First-principles data

DFT-r2SCAN predicts that Mo₂Ba₃O₇ (I4/mmm) has a density of 6.68 g/cm³, a decomposition energy ΔE_d (compound minus competing phases) of -5 meV/atom and a crystal binding energy relative to isolated atoms of 5.79 eV per atom.

DFT-r2SCAN predicts that Ce₂Ba₂O₅ (Pbam) has a density of 5.98 g/cm³, a decomposition energy ΔE_d (compound minus competing phases) of 52 meV/atom and a crystal binding energy relative to isolated atoms of 6.15 eV per atom.

r²SCAN+rVV10 predicts that HgMgS₂ (I4̄2d) has a density of 5.01 g/cm³, a decomposition energy ΔE_d (compound minus competing phases) of 55 meV/atom and a crystal binding energy relative to isolated atoms of 3.09 eV per atom.

DFT-r2SCAN predicts that Ta₂MgSr₃O₉ (P3̄m1) has a density of 6.84 g/cm³, a decomposition energy ΔE_d (compound minus competing phases) of 10 meV/atom and a crystal binding energy relative to isolated atoms of 6.55 eV per atom.

r²SCANh predicts that GaCu₆O₈ (Fm3̄m) has a density of 5.28 g/cm³ and a decomposition energy ΔE_d (compound minus competing phases) of 101 meV/atom.

Experimentally, GdCl3 (hexagonal, P63/m) has a density of 4.52 g/cm³ (273 K). r²SCAN+rVV10 predicts that GdCl₃ (C2/m) has a density of 3.55 g/cm³, a decomposition energy ΔE_d (compound minus competing phases) of 66 meV/atom and a crystal binding energy relative to isolated atoms of 4.68 eV per atom.

r²SCAN+rVV10 gives Y₂CaO₄ (Fd3̄m) a density of 4.27 g/cm³, a decomposition energy ΔE_d (compound minus competing phases) of 67 meV/atom and a crystal binding energy relative to isolated atoms of 6.86 eV per atom.

DFT-r2SCAN gives Cr₄V₁₁ (P4₂/mnm) a density of 6.58 g/cm³, a decomposition energy ΔE_d (compound minus competing phases) of 86 meV/atom, a crystal binding energy relative to isolated atoms of 4.27 eV per atom and a DOS at the Fermi level of 0.95 per eV per atom.

r²SCAN+rVV10 gives LuTe₃ (Cmcm) a density of 7.96 g/cm³, a decomposition energy ΔE_d (compound minus competing phases) of 30 meV/atom, a crystal binding energy relative to isolated atoms of 3.96 eV per atom and a DOS at the Fermi level of 0.20 per eV per atom.

DFT-r2SCAN gives Y₄Te₃S₂ (C2/m) a density of 5.01 g/cm³, a decomposition energy ΔE_d (compound minus competing phases) of 61 meV/atom, a crystal binding energy relative to isolated atoms of 5.14 eV per atom and a DOS at the Fermi level of 0.37 per eV per atom.

When Ti3Na2O7 (P21/m) is measured, the density is 3.425 g/cm³ (298 K). DFT-r2SCAN predicts that Ti₃Na₂O₇ (P2₁/m) has a density of 3.46 g/cm³, a decomposition energy ΔE_d (compound minus competing phases) of 8 meV/atom and a crystal binding energy relative to isolated atoms of 6.03 eV per atom.

DFT-r2SCAN gives IrLaGe₃ (I4mm) a density of 9.12 g/cm³, a decomposition energy ΔE_d (compound minus competing phases) of -57 meV/atom, a crystal binding energy relative to isolated atoms of 5.31 eV per atom and a DOS at the Fermi level of 0.28 per eV per atom.

DFT-PBEsol gives SrCu4As2 (R-3m) a density of 7.12 g/cm³, a decomposition energy ΔE_d (compound minus competing phases) of 39 meV/atom and a DOS at the Fermi level of 0.26 per eV per atom.

DFT-r2SCAN predicts that Ba2Al3Si (Pmm2) has a density of 3.56 g/cm³, a decomposition energy ΔE_d (compound minus competing phases) of 15 meV/atom, a crystal binding energy relative to isolated atoms of 3.62 eV per atom and a DOS at the Fermi level of 0.52 per eV per atom.

Experiment gives HfSrO3 (perovskite) a density of 7.74 g/cm³ (from unit-cell volume). DFT-r2SCAN gives HfSrO₃ (R3̄) a density of 7.05 g/cm³, a decomposition energy ΔE_d (compound minus competing phases) of 86 meV/atom and a crystal binding energy relative to isolated atoms of 6.90 eV per atom.

DFT-r2SCAN predicts that Ga₂NiY (Cmcm) has a density of 6.96 g/cm³, a decomposition energy ΔE_d (compound minus competing phases) of 14 meV/atom, a crystal binding energy relative to isolated atoms of 4.31 eV per atom and a DOS at the Fermi level of 0.36 per eV per atom.

DFT-r2SCAN gives RuAc₂O₆ (P2₁/c) a density of 7.68 g/cm³, a decomposition energy ΔE_d (compound minus competing phases) of 17 meV/atom and a crystal binding energy relative to isolated atoms of 5.92 eV per atom.

DFT-r2SCAN predicts that Al₂Ca₅Si₂N₈ (Pbcn) has a density of 3.21 g/cm³, a decomposition energy ΔE_d (compound minus competing phases) of -12 meV/atom and a crystal binding energy relative to isolated atoms of 5.26 eV per atom.

DFT-r2SCAN predicts that Nb₂Ti (C2/m) has a density of 7.31 g/cm³, a decomposition energy ΔE_d (compound minus competing phases) of 53 meV/atom, a crystal binding energy relative to isolated atoms of 5.80 eV per atom and a DOS at the Fermi level of 1.24 per eV per atom.

DFT-r2SCAN predicts that LiLaPd2 (Pmmn) has a density of 7.35 g/cm³, a decomposition energy ΔE_d (compound minus competing phases) of 45 meV/atom, a crystal binding energy relative to isolated atoms of 4.07 eV per atom and a DOS at the Fermi level of 0.33 per eV per atom.

DFT-r2SCAN gives beta-Zn₂BaAs₂ (I4/mmm) a density of 6.02 g/cm³, a decomposition energy ΔE_d (compound minus competing phases) of 28 meV/atom, a crystal binding energy relative to isolated atoms of 2.96 eV per atom and a DOS at the Fermi level of 0.01 per eV per atom.

DFT-r2SCAN predicts that Zr₂MnN₃ (Immm) (no spin) has a density of 7.12 g/cm³, a crystal binding energy relative to isolated atoms of 6.20 eV per atom and a DOS at the Fermi level of 0.29 per eV per atom.

DFT-r2SCAN predicts that Al₂SrSb₂O₇ (R32) has a density of 4.26 g/cm³, a decomposition energy ΔE_d (compound minus competing phases) of 25 meV/atom and a crystal binding energy relative to isolated atoms of 5.35 eV per atom.

DFT-r2SCAN gives Ca8Nb8O24N (Pm) (no spin) a density of 4.94 g/cm³, a crystal binding energy relative to isolated atoms of 6.45 eV per atom and a DOS at the Fermi level of 0.266 per eV per atom.

DFT-r2SCAN predicts that Y2Pd4Ga3 (Cmce) has a density of 8.42 g/cm³, a decomposition energy ΔE_d (compound minus competing phases) of -1 meV/atom, a crystal binding energy relative to isolated atoms of 4.57 eV per atom and a DOS at the Fermi level of 0.49 per eV per atom.

r²SCAN+rVV10 predicts that HfBaN₂ (P4/nmm) has a density of 8.05 g/cm³, a decomposition energy ΔE_d (compound minus competing phases) of -111 meV/atom and a crystal binding energy relative to isolated atoms of 6.27 eV per atom.

vdW-DF-cx gives GeSb₂S₄ (R3m) a density of 4.66 g/cm³ and a decomposition energy ΔE_d (compound minus competing phases) of 69 meV/atom.

DFT-r2SCAN gives CrTiC₂ (P6₃/mmc) a density of 5.65 g/cm³, a decomposition energy ΔE_d (compound minus competing phases) of 60 meV/atom, a crystal binding energy relative to isolated atoms of 6.27 eV per atom and a DOS at the Fermi level of 0.08 per eV per atom.

In the lab, ZrO2 (phase not stated) shows a density of 6.1 g/cm³ (ceramic, hot isostatically pressed) and a cohesive energy of 7.573 eV per atom (heats of formation). DFT-r2SCAN gives polar orthorhombic ZrO₂ a density of 5.98 g/cm³, a decomposition energy ΔE_d (compound minus competing phases) of 17 meV/atom and a crystal binding energy relative to isolated atoms of 7.50 eV per atom.

DFT-r2SCAN gives GaV₃N (Cmcm) a density of 6.64 g/cm³, a decomposition energy ΔE_d (compound minus competing phases) of 4 meV/atom, a crystal binding energy relative to isolated atoms of 5.10 eV per atom and a DOS at the Fermi level of 0.49 per eV per atom.

r²SCAN+rVV10 predicts that ScCaSb (P4/nmm) has a density of 4.24 g/cm³, a decomposition energy ΔE_d (compound minus competing phases) of 36 meV/atom, a crystal binding energy relative to isolated atoms of 4.05 eV per atom and a DOS at the Fermi level of 0.24 per eV per atom.

DFT-PBEsol gives Hf₅Sc₃N₈ (R3̄m) a density of 10.49 g/cm³, a decomposition energy ΔE_d (compound minus competing phases) of -3 meV/atom and a DOS at the Fermi level of 0.24 per eV per atom.